First-principles data

Q: What does DFT (r2SCAN) give for Ca$_{2}$Pt$_{3}$InAl$_{4}$ in P-4m2, tetragonal?
A: The ΔH$_{f}$ is -0.90 eV per atom.

Task: estimate the DFT-PBEsol result for Sb incorporated on the Te sublattice (site 3 of 3) in ordered PbSe$_{0.5}$Te$_{0.5}$ in Pm, monoclinic (substituted fraction x = 1/6).
Answer: substitution energy E$_{sub}$ 1.13 eV

Task: estimate the DFT (r2SCAN) result for a (100) slab of PtNi$_{2}$Cu$_{5}$ in I4/mmm, tetragonal (3.6-Å-thick slab).
Answer: magnetic moment 0.20 μ_B/atom

Task: estimate the DFT (LDA) result for NpFe2Si2 in I4/mmm.
Answer: mean atomic volume 13.8 Å^3/atom

Q: What does BEEF-vdW give for a (10-10) slab of Ru$_{5}$Ni in R32, rhombohedral (8.0-Å-thick slab)?
A: The electronic DOS in a window of about ±0.2 eV centered on the Fermi energy is 1.496 states/eV per atom.

Task: estimate the r²SCAN+rVV10 result for a 2D sheet of SnO (tin(II) oxide) in Pca2$_{1}$, orthorhombic (layer count 2).
Answer: cleavage energy 0.39 J/m²

Q: What does DFT (r2SCAN) give for Mg incorporated on the Ti sublattice in TiAu$_{2}$ in I4/mmm, tetragonal (20% Mg doping)?
A: The unit cell dimension a is 3.448 Å, the c-axis lattice parameter is 8.538 Å, the doped-site bond distance d$_{avg}$, averaged over the 10 nearest neighbours is 2.864 Å and the ΔV/V (per-atom volumes) is 0.300 %.

Q: What does r²SCAN+SOC give for Pt incorporated on the Cu sublattice (site 3 of 4) in ordered Mg$_{0.75}$Zn$_{0.25}$Cu$_{2}$ in Cm, monoclinic (substituted fraction x = 1/24) (remark: doubtful: it includes the strain energy of another functional's geometry)?
A: The substitution energy E$_{sub}$ is -1.16 eV.

Q: What does hybrid DFT (HSE06) give for In substituting for Zn in LaZnSi in P63/mmc (1 in 12)?
A: The electronic DOS in a window of about ±0.4 eV centered on the Fermi energy is 0.416 states/eV per atom.

Q: What does DD-r²SCANH give for S incorporated on the Se sublattice (site 2 of 8) in Hf$_{2}$ZrSnSe$_{8}$ in P3m1, trigonal (substituted fraction x = 1/24)?
A: The computed max. energy gap near E$_{F}$ is 1.190 eV and the computed HOMO-LUMO gap is 1.190 eV.

Task: estimate the SOGGA result for a (100) slab of SrV$_{3}$O$_{8}$ in C2/m, monoclinic (4.3-Å-thick slab).
Answer: magnetic moment 0.08 μ_B/atom

Q: What does r²SCAN+D3(BJ) give for a (100) slab of LaPtInGa$_{2}$ in P4/nmm, tetragonal (4.4-Å-thick slab)?
A: The work function Φ is 3.77 eV.